Calculated properties

## FeCo2PtN (space group P4/mmm)
HSE06 results
remark: doubtful: it includes the strain energy of another functional's geometry
formation energy: -0.3 eV per atom

## MgCr5O8 (space group F-43m)
PBEsol results
formation energy: -2.0 eV per atom

## PtCuGaCd (space group F-43m)
mBEEF results
formation energy: -0.2 eV per atom

## ordered ReSe1.5Te0.5 (space group P3m1)
LDA results
remark: doubtful: it includes the strain energy of another functional's geometry
formation energy: 0.0 eV per atom

## Nb2Ga3Si (space group Fddd)
SevenNet-0 (machine-learned potential) results
formation energy: -0.4 eV per atom

## Sc4Bi3Se (space group Cmmm), ordered, space group Immm, 42% unlike pairs
PBEsol results
formation energy: -0.9 eV per atom

## Cd4Zn2S3Te3 (space group P3m1)
PBEsol results
formation energy: -0.5 eV per atom

## Ti3Fe4In (space group P4/mmm)
BLYP results
remark: doubtful: it includes the strain energy of another functional's geometry
formation energy: -0.2 eV per atom

## K2Ta4V2O13 (space group C2/m)
PBE+U results
formation energy: -3.0 eV per atom

## Ca5Al4Sn (space group P4/mmm)
LDA results
remark: doubtful: it includes the strain energy of another functional's geometry
formation energy: -0.3 eV per atom

## BeHg3S2Se2 (space group R3m)
PBEsol results
formation energy: -0.2 eV per atom

## Cs4RbLiO2Se (space group P4/mmm)
PBEsol results
formation energy: -1.2 eV per atom

## ScNiGa5 (space group P4/mmm)
PBEsol results
formation energy: -0.5 eV per atom

## CdBi2O6 (space group P-31m)
PBEsol results
formation energy: -0.9 eV per atom

## L12 ScGa3
PBEsol results
formation energy: -0.6 eV per atom

## Li3Zn (space group Fm-3m)
r2SCAN results
formation energy: -0.1 eV per atom

## Au4MnGa (space group Cmmm)
r2SCAN results
formation energy: -0.2 eV per atom

## Ta2CrFe (space group P42/mmc)
MACE-MPA-0 (machine-learned potential) results
formation energy: -0.1 eV per atom

## LiZn2AlSe4 (space group I-4)
r2SCAN+D3(BJ) results
formation energy: -1.0 eV per atom

## Sc6AlGaO (space group P42/mmc)
r2SCAN results
formation energy: -1.0 eV per atom

## V2Pt3 (space group Cmcm)
PBEsol results
formation energy: -0.5 eV per atom

## Pd7Tl (space group Fm-3m)
HSE06 results
formation energy: -0.2 eV per atom

## CsKBa2Sb2 (space group P-6m2)
SevenNet-l3i5 (machine-learned potential) results
formation energy: -0.8 eV per atom

## Mn3FeHg2Al2 (space group Fmmm)
HSE06 results
remark: doubtful
formation energy: 0.0 eV per atom

## quaternary Heusler CrFeCoGe
PBEsol results
formation energy: -0.1 eV per atom

## Na2SrMnP2O8 (space group P-3m1)
HSE06 results
formation energy: -2.6 eV per atom

## AgCo4NiGa2 (space group R-3m)
PBEsol results
formation energy: 0.0 eV per atom

## Sc5Ag4Zn (space group P4/mmm)
r2SCAN+D3(BJ) results
formation energy: -0.3 eV per atom

## PtNiCu2Al6 (space group P3m1)
PBEsol results
formation energy: -0.5 eV per atom

## NbCo8 (space group I4/mmm)
PBEsol results
formation energy: 0.0 eV per atom

## Pt4Au2Ag3 (space group C2/m)
PET-OMat-S (machine-learned potential) results
formation energy: 0.0 eV per atom

## Ca2Au4GaGe3 (space group P-4m2)
MACE-MPA-0 (machine-learned potential) results
formation energy: -0.5 eV per atom